DFT results

According to PBE, MgPd (P4/mmm) has a magnetic moment of 0.00 μ_B/atom.
According to r2SCAN, ScWCo2B2 (Pmn21) has a shear modulus μ of 133.7 GPa and an elastic modulus of 340 GPa.